DFT results

baddeleyite (ZrO2), gallium at the zirconium position next to a vacancy on the oxygen sublattice, charge +2, spin 1/2, on the O site with 3 Zr at a mean 2.09 Å, about C1 symmetry, nucleus: Zr with 7 O at 2.03 to 2.68 Å, 2.68 Å from the atom with the most spin
functional: PBEsol on HSE06 geometries
remark: the isotropic part is numerically unsure by about 3 MHz; the isotropic part lacks core polarization
⁹¹Zr isotropic hyperfine coupling constant: 2.66 MHz